## NiPdO<sub>2</sub> (R-3m), double counting: following, kelvin: 600
PBEsol+DMFT at 600 K, paramagnetic results
paramagnetic DMFT band gap: 0.0 eV
correlation-induced mass enhancement calculated with DMFT: 3.1
DMFT Sommerfeld coefficient per mole of formula units: 30.0 mJ/(mol K²)
largest long-lived local moment along one axis in paramagnetic DMFT: 1.1 μB
largest equal-time local moment along one axis in DMFT: 1.54 μB

## Tl<sub>3</sub>GaCl<sub>5</sub> (P-3)
GGA-PBE results
enthalpy of formation: -1.07 eV per atom

## Ba<sub>2</sub>ZnF<sub>6</sub> (I4/mmm)
r2SCAN+rVV10 results
enthalpy of formation: -3.72 eV per atom

## TaVRe<sub>2</sub> (Fm-3m)
r²SCAN results
magnetic moment per atom: 0.00 μ_B/atom

## Ho<sub>5</sub>Pd<sub>2</sub>Bi (I4/mcm)
r²SCAN results
volume per atom: 25.5 Å³/atom

## Be<sub>4</sub>TeSe<sub>3</sub> (Pmn2<sub>1</sub>)
HSEsol results
computed bandgap: 3.52 eV

## CrPSe<sub>4</sub> (C2/m)
r2SCAN+rVV10 results
volume per atom: 23.5 Å³/atom

## Sr<sub>2</sub>Ca<sub>3</sub>Pb<sub>3</sub> (P6<sub>3</sub>/mcm)
r2SCAN+rVV10 results
magnetic moment per atom: 0.00 μ_B/atom

## Zn3Al2Sb2Te3 (Imm2)
TASK results
computed energy difference ΔE<sub>g</sub> between the smallest direct and fundamental band gaps in TASK: 0.00 eV

## BaMgSe2 (R-3m)
r2SCAN+rVV10 results
enthalpy of formation: -1.82 eV per atom

## Na13Ni7O20 (P-1)
r2SCAN+U results
crystallographic density D<sub>x</sub>: 4.27 g/cm^3
energy relative to the most stable decomposition products: 64 meV per atom

## A15 Ti3Hg (Pm-3n)
r²SCAN results
enthalpy of formation: -0.14 eV per atom